According to DFT-r2SCAN, cubic Ga₁₂Mo (Im3̄m) has a first-neighbor distance r(Ga–Ga) of 2.71 Å and a shortest Mo–Ga distance of 2.76 Å.